Simulation summary

Formula; Symmetry; System; Theory; Surface energy σ [J/m2]
Zr4Ni2N; Fd-3m; (100) surface, no spin; DFT (PBEsol); 2.25